When intermetallic Sr3Pt3In (space group #12) is calculated with DFT-r2SCAN, the N_4d(EF) of Sr in states/(eV·Sr atom) is 0.26, the N_5d(EF) of Pt in states/(eV·Pt atom) is 0.18, the N_5s(EF) of In in states/(eV·In atom) is 0.073 and the N_5p(EF) of In in states/(eV·In atom) is 0.48.